DFT results

Within r2SCAN+U, K2NaPu3O12 (No. 166) is found to have an energy separation between the spin-up and spin-down valence band maxima of 0.08 eV and an energy separation between the spin-up and spin-down conduction band minima of 0.10 eV. K2HgUI6 (R3) was studied in r2SCAN+U, where its energy separation between the spin-up and spin-down valence band maxima equals 0.21 eV and its energy separation between the spin-up and spin-down conduction band minima equals 1.13 eV. Within r2SCAN+U+rVV10, Cs2MnI2Br4 (No. 139) is found to have an energy separation between the spin-up and spin-down valence band maxima of 0.02 eV and an energy separation between the spin-up and spin-down conduction band minima of 2.63 eV. Mg2(O2)F5 (Cmmm) was studied in r2SCAN, where its energy separation between the spin-up and spin-down valence band maxima equals 0.05 eV and its energy separation between the spin-up and spin-down conduction band minima equals 0.71 eV. Tl3Zn2VF9 (No. 164) was studied in r2SCAN+U, where its energy separation between the spin-up and spin-down valence band maxima equals 2.70 eV and its energy separation between the spin-up and spin-down conduction band minima equals 0.09 eV. BaNd2CuO5 (No. 127) was studied in r2SCAN+U, where its energy separation between the spin-up and spin-down valence band maxima equals 0.66 eV and its energy separation between the spin-up and spin-down conduction band minima equals 0.69 eV. Ce3PuO4Cl4 (P4mm) was studied in r2SCAN+U, where its energy separation between the spin-up and spin-down valence band maxima equals 2.84 eV and its energy separation between the spin-up and spin-down conduction band minima equals 1.00 eV. Yb2(CN2)3 (No. 167) was studied in r2SCAN, where its energy separation between the spin-up and spin-down valence band maxima equals 0.18 eV and its energy separation between the spin-up and spin-down conduction band minima equals 4.12 eV. Within r2SCAN+U, NaCo2F6 (No. 12) is found to have an energy separation between the spin-up and spin-down valence band maxima of 1.30 eV and an energy separation between the spin-up and spin-down conduction band minima of 4.74 eV. Ba3U2PuO9 (No. 12) was studied in r2SCAN+U, where its energy separation between the spin-up and spin-down valence band maxima equals 3.31 eV and its energy separation between the spin-up and spin-down conduction band minima equals 0.91 eV. hexagonal HoMnO3 (No. 185) was studied in r2SCAN+U, where its energy separation between the spin-up and spin-down valence band maxima equals 0.47 eV and its energy separation between the spin-up and spin-down conduction band minima equals 0.61 eV. Within r2SCAN+U, BaFeF6 (I4/mmm) is found to have an energy separation between the spin-up and spin-down valence band maxima of 1.11 eV and an energy separation between the spin-up and spin-down conduction band minima of 2.01 eV.